First-principles data

| compound | symmetry | method | remark | energy of mixing from NbS2 and WS2 in the P-3m1 structure [meV/atom] |
|---|---|---|---|---|
| monoclinic Nb3WS8 | C2/m, No. 12 | r²SCAN+D3(BJ) | doubtful: the cell and its end members may not have kept one structure | 3.957 |